Simulation summary

ZnMgBa in C2/m, #12 was studied in r²SCAN, where its elastic constant C46 equals 3.7 GPa.